We ran GGA-PBE on alpha-CuInSe2 (-2% [001] uniaxial strain) (remark: doubtful) and found that its applied uniaxial stress (σ > 0 for tension) is -0.693 GPa.
We ran GGA-PBE on TiRuIrAl (P4mm) (+3% [001] uniaxial strain) and found that its applied uniaxial stress (σ > 0 for tension) is 9.459 GPa.